DFT results

PdCo (P-6m2)
functional: HISS
remark: doubtful: the run may have ended in a false, metastable or unconverged electronic or spin state
density of states within about 0.4 eV of the Fermi level: 0.428 states/eV per atom
spin polarisation near the Fermi level: -54.74 %
largest spin moment on one atom: 2.427 μB
experimental value: PdCo (phase not stated): ordered moment = 1.97 μB (for Co, neutron diffraction)

ScInAlN3 (C2/c), (010) surface, 14.0 Å film
functional: DFT (r2SCAN)
surface energy: 2.29 J/m2

AgPt4La (F-43m)
functional: r2SCAN-L
density of states within about 0.4 eV of the Fermi level: 0.597 states/eV per atom

Cu4Ni2Sc (101) surface (I4/mmm), t_film = 3.7 Å
functional: DFT-LDA
work function: 5.04 eV

VMgO3 (Cmcm)
functional: PBEsol+DMFT
largest lasting moment of a d shell in the paramagnet: 1.013 μB
largest instantaneous moment of a d shell: 1.585 μB

ordered GaP0.2Sb0.8 (100) surface (Imm2), t_film = 6.3 Å
functional: DFT (r2SCAN)
theoretical band gap: 0.35 eV

CuSr2O2ClI (I4mm), neutral Va_O center, 35 atoms/cell
functional: hybrid DFT (HSE06)
density of states within about 0.4 eV of the Fermi level: 0.074 states/eV per atom

NbNiAs (Pnma), (001) surface, 14.4 Å film
functional: SG4
remark: doubtful: it includes the strain energy of another functional's geometry
surface energy: 2.14 J/m2

CuSrTeO6 (P312)
functional: DFT (r2SCAN)
lattice constant a: 5.091 Å
lattice constant c: 5.428 Å

Cu2AgPd3 (P4/mmm), neutral Cu_Pd center (8-fold site), 24 atoms/cell
functional: DFT (r2SCAN)
density of states within about 0.4 eV of the Fermi level: 0.653 states/eV per atom

PtAu3 (C2/m), neutral Au vacancy (site 2 of 3), 32-atom cell, Pt-rich
functional: DFT (r2SCAN)
defect formation energy: 0.90 eV

Sn3Ni3Ca2BaGe6 (Fmm2)
functional: DFT (PBEsol)
density of states within about 0.4 eV of the Fermi level: 0.384 states/eV per atom
energy of mixing from BaNiSnGe2 and CaNiSnGe2 in the I4mm structure: 3.670 meV/atom